{"compound": "Zr3TeCl7", "space_group": "P3m1", "method": "HSE06 hybrid DFT", "largest magnitude of the magnetisation integrated over one Zr-centred atomic sphere [μ_B]": 0.50}